compound  symmetry  system  functional  remark  result
HfNbC2  #160  with the lattice vectors of TiNbC2  PET-OMat-S (machine-learned potential)  without LO-TO splitting  highest phonon wavenumber at q = 0 (without LO–TO splitting) 748 cm-1
Ag2LaAs2  #164  -  HSE12  -  V/N 23 Å³/atom